Simulation summary

When RhSm₂Ca₅ (space group R3̄m) is calculated with r2SCAN, the mass density is 3.24 g cm⁻³, the E_hull (compound itself excluded from the hull) is 42 meV per atom and the total DOS at the Fermi energy is 1.01 per eV per atom.